BeCd4S5 (I-4) (at 0.5 GPa) was studied in DFT (r2SCAN), where its mean atomic volume equals 22 Å3/atom.